When C13H17N3O4 [P-1] is calculated with r²SCAN+rVV10, the electrons per atom (filled shells, C 2p) is 2.6, the band centre from the valence band top (filled shells, C 2p) is -5.82 eV, the electrons per atom (filled shells, H 1s) is 0.6, the band centre from the valence band top (filled shells, H 1s) is -5.82 eV, the electrons per atom (filled shells, O 2p) is 4.7 and the band centre from the valence band top (filled shells, O 2p) is -3.56 eV.
We ran r2SCAN meta-GGA on YPtZn4 [Cmcm] and found that its states at the Fermi level is 0.45 per eV per atom.
When Ta5W4Ru [P4/mmm] is calculated with r2SCAN meta-GGA, the elastic constant (C11) is 407 GPa, the elastic constant (C12) is 209 GPa, the elastic constant (C13) is 177 GPa, the elastic constant (C33) is 430 GPa, the elastic constant (C44) is 81.6 GPa and the elastic constant (C66) is 83.4 GPa.
When EuRbPO4 [Pnma] is calculated with r2SCAN meta-GGA, the mean electron mass is 0.47 electron masses.
We ran r2SCAN meta-GGA on X1 phase Y2SiO5 and found that its electron mass (normal to the bc plane) is 1.4 m_e, its electron mass (along c) is 2.1 m_e and its electron mass (along b) is 2.4 m_e.
We ran r2SCAN meta-GGA on SnNi6Y12 [Im-3] and found that its states at the Fermi level is 0.86 per eV per atom.
We ran r2SCAN meta-GGA on GaAgY2 [Fm-3m] and found that its reflectance (450 nm) is 48 %, its reflectance (550 nm) is 45 %, its reflectance (633 nm) is 53 % and its reflectance (650 nm) is 54 %.
When BaRhZn [P-6m2] is calculated with r2SCAN meta-GGA, the states at the Fermi level is 0.35 per eV per atom.